Simulation summary

1. PbZnO2 (P4mm), +2.4% uniaxial strain along [110]: HSE06@PBE calculated band gap 2.92 eV